Task: estimate the PBE result for Pb₂Pt₃TeS [R3m, rhombohedral].
Answer: volume 23.8 Å³ per atom

Task: estimate the PBEsol result for B1 yttrium antimonide (remark: without LO-TO splitting).
Answer: top optical phonon 170 cm⁻¹

Experiment gives W2C (orthorhombic, Pbcn) a band gap of 0 eV (metallic, no gap).
Q: What does LDA give for epsilon-Fe2N-type ditungsten carbide?
A: The calculated band gap is 0.00 eV.

Q: What does r²SCAN give for Mg2AgGe [F-43m]?
A: The energy of formation is 0.07 eV per atom.